Computed values

Calculations on Hg2ZnTe3 [C2] (+2% biaxial strain in the (001) plane) with DFT-LDA yield a theoretical minimum direct band gap of 0.772 eV.